Al1 As2 B3 N2 [Pmm2, orthorhombic], at 6 GPa / r2SCAN / effective mass of electrons: 0.40 m0
TaNb2CN2 [Cm] / SevenNet-l3i5 (machine-learned potential) / lowest ω_opt(Γ) (< 0 if imaginary): 141.5 cm^-1
C1 N3 Ta2 W2 [Imm2, orthorhombic], +2.4% uniaxial strain along [100] / SevenNet-0 (machine-learned potential) / E_strained − E_unstrained: 6.628 meV per atom / applied uniaxial stress (σ > 0 for tension): 8.057 GPa
Al1 In1 N1 Sb1 [P3m1, trigonal] / r2SCAN / D(E) averaged from about 0.2 eV below to about 0.2 eV above E_F: 0.190 states/eV per atom